DFT results

When BaOs2P2 [I4/mmm] (r2SCAN-optimized geometry) is calculated with r²SCAN, the ballistic conductance per unit area across the (001) plane is 0.190 ×10¹⁵ S/m², the ballistic conductance per unit area across the (100) plane is 0.371 ×10¹⁵ S/m², the ballistic conductance per unit area across the (110) plane is 0.358 ×10¹⁵ S/m², the ballistic conductance per unit area across the (101) plane is 0.359 ×10¹⁵ S/m² and the ballistic conductance per unit area across the (111) plane is 0.352 ×10¹⁵ S/m².
We ran scalar-relativistic PBE0 on a two-atom system of uncharged K and Fe in free space (different orbitals for different spins, lowest state found) (remark: unlike r2SCAN's) and found that its N↑ − N↓ at 1.6 Å separation is 3.
When bis(ethylbenzene)molybdenum adsorbed on a full inhibitor layer of butylphosphonic acid (bound by BuPO3H2 → PC4H10O3* + ½ H2; 5.9 per nm²) on bare Mo(110) (1.54 nm² cell) is calculated with r²SCAN+rVV10, the minimum distance between hydrogen atoms of the molecule and hydrogen atoms of the inhibitors is 2.19 Å, the h(Mo) of the precursor above the uppermost heavy atom of the unperturbed layer is 3.9 Å and the net Bader charge of the adsorbed molecule is 0.01 e.
When substitutional H on the As site (H_As) in GaAs is calculated with HSE06 (remark: spin-orbit coupling matters here, and is left out; a charge may not be stable), the (0/2-) CTL above the VBM is 1.08 eV and the (0/2-) CTL below the CBM is 0.27 eV.
When an O atom (bonded to 1 In and 3 Zn; 3.07 Å from the defect) at an O vacancy (charge 0; the missing O was bonded to 1 In, 1 Ga and 1 Zn; nearest metals Ga at 1.7 Å, In at 1.8 Å, Zn at 2.5 Å, Zn at 3.3 Å and Zn at 3.5 Å) in amorphous In-Ga-Zn oxide (In:Ga:Zn = 1:3:6) is calculated with r²SCAN (remark: not checked against measurements; a learned potential made the glass; with the core hole its sign may differ), the O 1s binding energy shift in the initial-state approximation, relative to the O mean in the pristine film is -0.17 eV and the initial-state O 1s core-level binding energy shift relative to the same atom in the defect-free structure is -0.12 eV.
When the initial uptake of tetrakis(dimethylamido)molybdenum with no inhibitor on uncovered Mo(110) compared with hydroxyl-covered monoclinic ZrO2(-111), bridging OH density 4.5 nm⁻² (precursor partial pressure 10 Pa) is calculated with transition-state theory on optB88-vdW//r²SCAN+rVV10 (no better than guessing on published processes) (remark: r2SCAN+rVV10 missed its lab check on sticking probabilities; first steps on ideal surfaces, not a film's selectivity; this approach missed its lab check on selectivity; uptake on Mo(110) may be too high), the log10 of the relative uptake rate on Mo(110) versus ZrO2 at 150 °C is 0.7, the log10 of the relative uptake rate on Mo(110) versus ZrO2 at 250 °C is 2.4 and the log10 of the relative uptake rate on Mo(110) versus ZrO2 at 350 °C is 3.5.
When H_i in a-In-Ga-Zn-O (In:Ga:Zn = 5:1:6) (charge 0, with H bonded to Zn at 1.78 Å, Zn at 1.91 Å, In at 2.09 Å, Zn at 2.15 Å, and 2.14 Å from the nearest O) is calculated with r²SCAN (remark: a learned potential made the glass), the net Bader charge of H is -0.24 e.
When the aqueous conversion of [Ta(O2)2(OH)2(H2O)]⁻ (distorted pentagonal bipyramidal, singlet, ligand bound by 4 O) to [Ta(O2)2(OH)2(H2O)2]⁻ (dodecahedral, singlet, ligand bound by 4 O) (balanced by liquid water; ligand, in any protonation state: peroxide) is calculated with ωB97M-V/SMD//B3LYP-D4 with no outer waters (remark: not checked against measurements), the ΔG°(25 °C) is 23.4 kJ mol⁻¹.